{"formula": "CdSnAsP", "sg": "I212121", "case": "holes", "xc": "r²SCAN + spin-orbit coupling", "remark": "The undoped crystal's own electrons and holes change the coefficient by 10 μV/K or more up to 10¹⁸ per cm³ at 600 K and up to 10¹⁹ at 900 K, and the second set's often at heavier doping and lower temperature too. Those values, of which some even have their sign reversed, hang on the gap, and on giving electrons and holes the same relaxation time. r2SCAN usually makes a gap too narrow. HSE06 gives these bands a gap of 0.75 eV", "Seebeck coefficient S at T = 300 K and doping concentration 1e+18 cm⁻³ [uV/K]": 428, "Seebeck coefficient S at T = 300 K and doping concentration 1e+19 cm⁻³ [uV/K]": 251, "Seebeck coefficient S at T = 300 K and doping concentration 1e+20 cm⁻³ [uV/K]": 118, "Seebeck coefficient S at T = 300 K and doping concentration 1e+21 cm⁻³ [uV/K]": 46}
{"formula": "RbVO2(SeO4)·3H2O", "sg": "P2_1, monoclinic", "case": "holes", "xc": "r²SCAN + spin-orbit coupling", "remark": "The holes are so heavy that they may hop rather than move in bands, which the calculation assumes", "Seebeck coefficient S at T = 300 K and doping concentration 1e+18 cm⁻³ [uV/K]": 765, "Seebeck coefficient S at T = 300 K and doping concentration 1e+19 cm⁻³ [uV/K]": 567, "Seebeck coefficient S at T = 300 K and doping concentration 1e+20 cm⁻³ [uV/K]": 368, "Seebeck coefficient S at T = 300 K and doping concentration 1e+21 cm⁻³ [uV/K]": 163}
{"formula": "CaLu2O4", "sg": "Fd-3m", "case": "holes", "xc": "r²SCAN + spin-orbit coupling", "remark": "The holes are so heavy that they may hop rather than move in bands, which the calculation assumes", "Seebeck coefficient S at T = 300 K and doping concentration 1e+18 cm⁻³ [uV/K]": 715, "Seebeck coefficient S at T = 300 K and doping concentration 1e+19 cm⁻³ [uV/K]": 517, "Seebeck coefficient S at T = 300 K and doping concentration 1e+20 cm⁻³ [uV/K]": 327, "Seebeck coefficient S at T = 300 K and doping concentration 1e+21 cm⁻³ [uV/K]": 170}
{"formula": "SbAs3Se6", "sg": "P2_1/m, monoclinic", "case": "electrons", "xc": "r²SCAN + spin-orbit coupling", "remark": "The undoped crystal's own electrons and holes change the coefficient by 10 μV/K or more up to 10¹⁸ per cm³ at 600 K and up to 10¹⁹ at 900 K, and the second set's often at heavier doping and lower temperature too. Those values hang on the gap, and on giving electrons and holes the same relaxation time. r2SCAN usually makes a gap too narrow. HSE06 gives these bands a gap of 0.91 eV", "Seebeck coefficient S at T = 300 K and doping concentration 1e+18 cm⁻³ [uV/K]": -422, "Seebeck coefficient S at T = 300 K and doping concentration 1e+19 cm⁻³ [uV/K]": -230, "Seebeck coefficient S at T = 300 K and doping concentration 1e+20 cm⁻³ [uV/K]": -68, "Seebeck coefficient S at T = 300 K and doping concentration 1e+21 cm⁻³ [uV/K]": -21}
{"formula": "SnGeO4", "sg": "Cmmm", "case": "holes", "xc": "HSE06 + spin-orbit coupling", "Seebeck coefficient S at T = 300 K and doping concentration 1e+18 cm⁻³ [uV/K]": 536, "Seebeck coefficient S at T = 300 K and doping concentration 1e+19 cm⁻³ [uV/K]": 340, "Seebeck coefficient S at T = 300 K and doping concentration 1e+20 cm⁻³ [uV/K]": 157, "Seebeck coefficient S at T = 300 K and doping concentration 1e+21 cm⁻³ [uV/K]": 47}
{"formula": "Zr2TeS3", "sg": "C2/m", "case": "electrons", "xc": "r²SCAN + spin-orbit coupling", "remark": "The undoped crystal's own electrons and holes change the coefficient by 10 μV/K or more up to 10¹⁹ per cm³ at 300 K, up to 10²⁰ at 600 K and up to 10²¹ at 900 K, and the second set's often at heavier doping and lower temperature too. Those values, of which some even have their sign reversed, hang on the gap, and on giving electrons and holes the same relaxation time. r2SCAN usually makes a gap too narrow. HSE06 gives these bands a gap of 0.39 eV", "Seebeck coefficient S at T = 300 K and doping concentration 1e+18 cm⁻³ [uV/K]": 108, "Seebeck coefficient S at T = 300 K and doping concentration 1e+19 cm⁻³ [uV/K]": -131, "Seebeck coefficient S at T = 300 K and doping concentration 1e+20 cm⁻³ [uV/K]": -193, "Seebeck coefficient S at T = 300 K and doping concentration 1e+21 cm⁻³ [uV/K]": -77}
{"formula": "iridium diphosphide", "sg": "P2_1/c, monoclinic", "case": "holes", "xc": "r²SCAN + spin-orbit coupling", "remark": "The undoped crystal's own electrons and holes change the coefficient by 10 μV/K or more up to 10¹⁹ per cm³ at 900 K, and the second set's often at heavier doping and lower temperature too. Those values hang on the gap, and on giving electrons and holes the same relaxation time. r2SCAN usually makes a gap too narrow. HSE06 gives these bands a gap of 1.17 eV", "Seebeck coefficient S at T = 300 K and doping concentration 1e+18 cm⁻³ [uV/K]": 480, "Seebeck coefficient S at T = 300 K and doping concentration 1e+19 cm⁻³ [uV/K]": 289, "Seebeck coefficient S at T = 300 K and doping concentration 1e+20 cm⁻³ [uV/K]": 148, "Seebeck coefficient S at T = 300 K and doping concentration 1e+21 cm⁻³ [uV/K]": 58}
{"formula": "cadmium diphosphate", "sg": "P-1, triclinic", "case": "electrons", "xc": "r²SCAN + spin-orbit coupling", "Seebeck coefficient S at T = 300 K and doping concentration 1e+18 cm⁻³ [uV/K]": -386, "Seebeck coefficient S at T = 300 K and doping concentration 1e+19 cm⁻³ [uV/K]": -197, "Seebeck coefficient S at T = 300 K and doping concentration 1e+20 cm⁻³ [uV/K]": -61}
{"formula": "Sr6YRh(BO3)6", "sg": "R-3, rhombohedral", "case": "electrons", "xc": "HSE06 + spin-orbit coupling", "remark": "The electrons are so heavy that they may hop rather than move in bands, which the calculation assumes", "Seebeck coefficient S at T = 300 K and doping concentration 1e+18 cm⁻³ [uV/K]": -733, "Seebeck coefficient S at T = 300 K and doping concentration 1e+19 cm⁻³ [uV/K]": -535, "Seebeck coefficient S at T = 300 K and doping concentration 1e+20 cm⁻³ [uV/K]": -339, "Seebeck coefficient S at T = 300 K and doping concentration 1e+21 cm⁻³ [uV/K]": -152}
{"formula": "PtP2O6F2", "sg": "P-3, trigonal", "case": "electrons", "xc": "HSE06 + spin-orbit coupling", "remark": "The electrons are so heavy that they may hop rather than move in bands, which the calculation assumes", "Seebeck coefficient S at T = 300 K and doping concentration 1e+18 cm⁻³ [uV/K]": -833, "Seebeck coefficient S at T = 300 K and doping concentration 1e+19 cm⁻³ [uV/K]": -635, "Seebeck coefficient S at T = 300 K and doping concentration 1e+20 cm⁻³ [uV/K]": -436, "Seebeck coefficient S at T = 300 K and doping concentration 1e+21 cm⁻³ [uV/K]": -238}
{"formula": "distrontium diborate", "sg": "P2_1/c, monoclinic", "case": "holes", "xc": "HSE06 + spin-orbit coupling", "Seebeck coefficient S at T = 300 K and doping concentration 1e+18 cm⁻³ [uV/K]": 716, "Seebeck coefficient S at T = 300 K and doping concentration 1e+19 cm⁻³ [uV/K]": 517, "Seebeck coefficient S at T = 300 K and doping concentration 1e+20 cm⁻³ [uV/K]": 318, "Seebeck coefficient S at T = 300 K and doping concentration 1e+21 cm⁻³ [uV/K]": 112}
{"formula": "NbVO5", "sg": "Pnma, orthorhombic", "case": "electrons", "xc": "HSE06 + spin-orbit coupling", "Seebeck coefficient S at T = 300 K and doping concentration 1e+18 cm⁻³ [uV/K]": -498, "Seebeck coefficient S at T = 300 K and doping concentration 1e+19 cm⁻³ [uV/K]": -304, "Seebeck coefficient S at T = 300 K and doping concentration 1e+20 cm⁻³ [uV/K]": -133, "Seebeck coefficient S at T = 300 K and doping concentration 1e+21 cm⁻³ [uV/K]": -44}
{"formula": "RuSbS", "sg": "P2_1/c, monoclinic", "case": "electrons", "xc": "HSE06 + spin-orbit coupling", "Seebeck coefficient S at T = 300 K and doping concentration 1e+18 cm⁻³ [uV/K]": -605, "Seebeck coefficient S at T = 300 K and doping concentration 1e+19 cm⁻³ [uV/K]": -408, "Seebeck coefficient S at T = 300 K and doping concentration 1e+20 cm⁻³ [uV/K]": -225, "Seebeck coefficient S at T = 300 K and doping concentration 1e+21 cm⁻³ [uV/K]": -118}
{"formula": "cubic titanium diphosphate", "sg": "Pa-3, cubic", "case": "holes", "xc": "r²SCAN + spin-orbit coupling", "remark": "The holes are so heavy that they may hop rather than move in bands, which the calculation assumes", "Seebeck coefficient S at T = 300 K and doping concentration 1e+18 cm⁻³ [uV/K]": 796, "Seebeck coefficient S at T = 300 K and doping concentration 1e+19 cm⁻³ [uV/K]": 597, "Seebeck coefficient S at T = 300 K and doping concentration 1e+20 cm⁻³ [uV/K]": 399, "Seebeck coefficient S at T = 300 K and doping concentration 1e+21 cm⁻³ [uV/K]": 198}
{"formula": "LaPt2B", "sg": "P6_222, hexagonal", "case": "holes", "xc": "r²SCAN + spin-orbit coupling", "remark": "The undoped crystal's own electrons and holes change the coefficient by 10 μV/K or more up to 10²¹ per cm³ at 300 K, up to 10²¹ at 600 K and up to 10²¹ at 900 K, and the second set's often at heavier doping and lower temperature too. Those values, of which some even have their sign reversed, hang on the overlap, and on giving electrons and holes the same relaxation time. r2SCAN can close a real gap. HSE06 gives these bands no gap", "Seebeck coefficient S at T = 300 K and doping concentration 1e+18 cm⁻³ [uV/K]": 0, "Seebeck coefficient S at T = 300 K and doping concentration 1e+19 cm⁻³ [uV/K]": 0, "Seebeck coefficient S at T = 300 K and doping concentration 1e+20 cm⁻³ [uV/K]": 0, "Seebeck coefficient S at T = 300 K and doping concentration 1e+21 cm⁻³ [uV/K]": 0}
{"formula": "Al2SiSe", "sg": "I-42d", "case": "electrons", "xc": "r²SCAN + spin-orbit coupling", "Seebeck coefficient S at T = 300 K and doping concentration 1e+18 cm⁻³ [uV/K]": -439, "Seebeck coefficient S at T = 300 K and doping concentration 1e+19 cm⁻³ [uV/K]": -249, "Seebeck coefficient S at T = 300 K and doping concentration 1e+20 cm⁻³ [uV/K]": -102, "Seebeck coefficient S at T = 300 K and doping concentration 1e+21 cm⁻³ [uV/K]": -28}
{"formula": "Li2PO2N", "sg": "Cmc2_1, orthorhombic", "case": "electrons", "xc": "HSE06 + spin-orbit coupling", "Seebeck coefficient S at T = 300 K and doping concentration 1e+18 cm⁻³ [uV/K]": -426, "Seebeck coefficient S at T = 300 K and doping concentration 1e+19 cm⁻³ [uV/K]": -233, "Seebeck coefficient S at T = 300 K and doping concentration 1e+20 cm⁻³ [uV/K]": -80}
{"formula": "Zr2NiP2", "sg": "P6_3/mmc, hexagonal", "case": "electrons", "xc": "r²SCAN + spin-orbit coupling", "remark": "The undoped crystal's own electrons and holes change the coefficient by 10 μV/K or more up to 10²¹ per cm³ at 300 K, up to 10²¹ at 600 K and up to 10²¹ at 900 K, and the second set's often at heavier doping and lower temperature too. Those values hang on the overlap, and on giving electrons and holes the same relaxation time. r2SCAN can close a real gap. HSE06 gives these bands no gap", "Seebeck coefficient S at T = 300 K and doping concentration 1e+18 cm⁻³ [uV/K]": -12, "Seebeck coefficient S at T = 300 K and doping concentration 1e+19 cm⁻³ [uV/K]": -12, "Seebeck coefficient S at T = 300 K and doping concentration 1e+20 cm⁻³ [uV/K]": -14, "Seebeck coefficient S at T = 300 K and doping concentration 1e+21 cm⁻³ [uV/K]": -20}
{"formula": "Ba2LaInO5", "sg": "Cmc21", "case": "holes", "xc": "r²SCAN + spin-orbit coupling", "Seebeck coefficient S at T = 300 K and doping concentration 1e+18 cm⁻³ [uV/K]": 688, "Seebeck coefficient S at T = 300 K and doping concentration 1e+19 cm⁻³ [uV/K]": 489, "Seebeck coefficient S at T = 300 K and doping concentration 1e+20 cm⁻³ [uV/K]": 292, "Seebeck coefficient S at T = 300 K and doping concentration 1e+21 cm⁻³ [uV/K]": 105}
{"formula": "Y2AgAuO4", "sg": "P-6m2", "case": "holes", "xc": "r²SCAN + spin-orbit coupling", "Seebeck coefficient S at T = 300 K and doping concentration 1e+18 cm⁻³ [uV/K]": 725, "Seebeck coefficient S at T = 300 K and doping concentration 1e+19 cm⁻³ [uV/K]": 527, "Seebeck coefficient S at T = 300 K and doping concentration 1e+20 cm⁻³ [uV/K]": 329, "Seebeck coefficient S at T = 300 K and doping concentration 1e+21 cm⁻³ [uV/K]": 132}
{"formula": "rock-salt ScBi", "sg": "Fm-3m", "case": "electrons", "xc": "r²SCAN + spin-orbit coupling", "remark": "The undoped crystal's own electrons and holes change the coefficient by 10 μV/K or more up to 10²¹ per cm³ at 300 K, up to 10²¹ at 600 K and up to 10²¹ at 900 K, and the second set's often at heavier doping and lower temperature too. Those values hang on the overlap, and on giving electrons and holes the same relaxation time. r2SCAN can close a real gap. HSE06 gives these bands no gap", "Seebeck coefficient S at T = 300 K and doping concentration 1e+18 cm⁻³ [uV/K]": -6, "Seebeck coefficient S at T = 300 K and doping concentration 1e+19 cm⁻³ [uV/K]": -6, "Seebeck coefficient S at T = 300 K and doping concentration 1e+20 cm⁻³ [uV/K]": -6, "Seebeck coefficient S at T = 300 K and doping concentration 1e+21 cm⁻³ [uV/K]": -7}
{"formula": "Sr2ZnTeO6", "sg": "C2/m, monoclinic", "case": "electrons", "xc": "HSE06 + spin-orbit coupling", "Seebeck coefficient S at T = 300 K and doping concentration 1e+18 cm⁻³ [uV/K]": -356, "Seebeck coefficient S at T = 300 K and doping concentration 1e+19 cm⁻³ [uV/K]": -171, "Seebeck coefficient S at T = 300 K and doping concentration 1e+20 cm⁻³ [uV/K]": -49}
{"formula": "calcium pentafluoroaluminate", "sg": "P2_1/c, monoclinic", "case": "holes", "xc": "r²SCAN + spin-orbit coupling", "remark": "The holes are so heavy that they may hop rather than move in bands, which the calculation assumes", "Seebeck coefficient S at T = 300 K and doping concentration 1e+18 cm⁻³ [uV/K]": 804, "Seebeck coefficient S at T = 300 K and doping concentration 1e+19 cm⁻³ [uV/K]": 606, "Seebeck coefficient S at T = 300 K and doping concentration 1e+20 cm⁻³ [uV/K]": 408, "Seebeck coefficient S at T = 300 K and doping concentration 1e+21 cm⁻³ [uV/K]": 214}
{"formula": "BaP3", "sg": "C2/m", "case": "electrons", "xc": "HSE06 + spin-orbit coupling", "Seebeck coefficient S at T = 300 K and doping concentration 1e+18 cm⁻³ [uV/K]": -448, "Seebeck coefficient S at T = 300 K and doping concentration 1e+19 cm⁻³ [uV/K]": -253, "Seebeck coefficient S at T = 300 K and doping concentration 1e+20 cm⁻³ [uV/K]": -83}